Simulation summary

[GGA-PBE] Li4PCl in R-3m, (11-20) surface, 4.2 Å film: valence band maximum below the vacuum level = 3.8 eV
[GGA-PBEsol] LaLuSi2O7 in C2, Al substituting for Si, 16.7% Al: unit-cell edge length a = 7.050 angstrom, b-axis length = 9.021 angstrom, c-axis length = 4.757 angstrom, avg. dopant–NN distance (4 neighbors) = 1.759 angstrom, volume change per atom = 0.959 %